* Mg1 Ni2 Si2 in I4/mmm, (105) slab, no spin: DFT (r2SCAN) surface energy σ 1.4 J m-2
* Ti4WB2HTe in I4/mcm, (001) surface: DFT (r2SCAN) surface energy σ 1.1 J m-2